optB88-vdW on rev-vdW-DF2 geometries run on pristine Ta(110), ordered monolayer of the carboxylic acid C12H22O2 (R-COOH → RCOO* + ½ H2, R = undec-10-enyl), 2-molecule cell, 5.21 molecules/nm² (remark: this kind of calculation missed its lab check; such changes were mostly too negative; noisy by about 0.05 eV; a carboxylate has bent over, and binds through its carbon too) finished: change in work function on coating = -0.91 eV